Simulation summary

| formula | space group | method | remark | result |
|---|---|---|---|---|
| In7AsSb6 | I-4m2, No. 119 | r²SCAN | - | formation energy per atom -0.25 eV per atom |
| Ba4Hf3RuO12 | P4/mmm | r²SCAN | - | magnetization M 0.11 μB per atom |
| Ba2ZrSnO6 | P4/mmm | r²SCAN+rVV10 | doubtful | hole effective mass mh* harmonically averaged over directions 1.191 m₀ |
| NbTaCu2Al4 | C2 | MACE-MPA-0 (machine-learned potential) | - | min. optical phonon freq. at Γ (imag. as negative) 35.12 cm-1 |